Calculated properties

H_i^{0} in NiPt9Si5 (I-4m2) (supercell of 30 atoms) was studied in PBEsol, where its maximum displacement of a host atom from its unrelaxed position equals 0.109 angstrom.

A 2D sheet of W2TaS4Se2 (Cm) (1L) was studied in SCAN+rVV10 (remark: doubtful: it includes the strain energy of another functional's geometry), where its E_form equals -0.80 eV/atom.

A (100)-oriented surface of Ni4Pt4Co (I4/mmm) (thickness t = 4.0 Å) was studied in HISS, where its total magnetic moment per atom equals 0.98 μ_B/atom.

Se_S (site 4 of 4) in In5RbS8 (C2/m) (1 in every 16 substituted) was studied in HSE06 (remark: doubtful: it includes the strain energy of another functional's geometry), where its substitutional energy equals 0.11 eV.

Within r2SCAN, a (101)-oriented surface of Fe2ThGe2 (I4/mmm) (thickness t = 3.8 Å) is found to have an average distance from each atom to its closest neighbor of 2.491 angstrom, a film thickness measured between the outermost atomic centers of 3.037 angstrom and a smallest interatomic separation of 2.400 angstrom.

Within HSE06, V_Zr^{0} (site 2 of 2) in a sheet of Zr2HfS3Se3 (27-atom simulation cell, with respect to the elemental phases) (remark: doubtful: it includes the strain energy of another functional's geometry) is found to have an energy of formation of 6.89 eV.

Mg_Na in Bi2LaLi2Na (C2/m) (1 in every 4 substituted) was studied in PBEsol+D3(BJ), where its computed energy of the lowest unoccupied state relative to the highest occupied state equals 0.000 eV.

Within r2SCAN, Ta2Si (Pnma) is found to have an E_form of -0.58 eV/atom. Experimentally, Ta2Si (tetragonal, I4/mcm) has a formation enthalpy of -126.4 kJ/mol.

Sn3BaO4 (P-62c) was studied in MACE-MPA-0 (machine-learned potential), where its elastic stiffness constant C44 equals 29.05 GPa and its Voigt-Reuss-Hill Poisson ratio ν_VRH equals 0.299.

Within r2SCAN, V_H^{0} (site 1 of 2) in CuKH2 (C2/m) (supercell of 32 atoms) is found to have a mean outward displacement of first-shell atoms from the defect site of 0.068 angstrom and a maximum displacement of a host atom from its unrelaxed position of 0.080 angstrom.

Within HSE12, NbCrCa2O6 (P21/c) (remark: not the ground state) is found to have a total magnetic moment per atom of 0.30 μ_B/atom.

Within PBEsol, SrAu6Si (R-3m) is found to have a lowest ω_opt(Γ) (< 0 if imaginary) of 32.27 cm-1.

Within HSE12, a 2D sheet of InSbSSe2 (remark: doubtful) is found to have an EA of 4.37 eV.

The (110) surface of Nb4Mo3Cr (P4/mmm) (9.0 Å film) was studied in SOGGA (remark: doubtful), where its DOS near E_F (about ±0.2 eV) equals 0.892 states/eV per atom.

Within PBEsol, V_Ti^{0} in ordered Sr0.5Ca0.5TiO3 (I-42m) (supercell of 40 atoms) is found to have a cell spin magnetic moment of 3.997 μ_B and a largest atomic spin magnetic moment of 0.362 μ_B.

Cd_Co in Co (Fm-3m) (1 in every 27 substituted) was studied in HSE06 (remark: doubtful: it includes the strain energy of another functional's geometry), where its substitutional energy equals 1.34 eV.